beta-silicon nitride, O_i–Ge_Si center, charge -1, spin 1/2, about C1 symmetry, nucleus: N with 2 Si at 1.71 to 1.78 Å and 1 Ge at 1.82 Å, 2.17 Å from the atom with the most spin
functional: r2SCAN on HSE06 geometries
remark: this charge is never the stable one; the sign means little, as η is near 1
¹⁴N NQCC: 1.56 MHz

wurtzite aluminum nitride, H_i–C_N center, charge +1, spin 1/2, about Cs symmetry, nucleus: N with 4 Al at 1.84 to 1.92 Å, 3.18 Å from the atom with the most spin
functional: r2SCAN on HSE06 geometries
¹⁴N NQCC: 0.33 MHz
Voronoi spin population of the atom: 0.051 electrons